crystal & symmetry & case & method & nearest-neighbour distance of Al in the bulk, charge state +1 [Å] & q_Löwdin(Al), bulk, defect charge +1 [e] \\
\hline
cadmium(II) telluride & F-43m & Al on Cd's site at the Te core of the Frank partial of interstitial type, partial with b = 1/3⟨111⟩ bounding a (111) stacking fault, ξ ∥ ⟨110⟩, lowest-energy core of those found, 1 defect per 18.5 Å of line length & r2SCAN & 2.66 & 0.26 \\